{"compound": "Mg1 S5 Zn4", "space_group": "R3m, rhombohedral", "system": "biaxial ε∥ = -1.5%, (0001) plane", "method": "PBE+D4", "reciprocal of the direction-averaged inverse hole effective mass [m_0]": 0.465}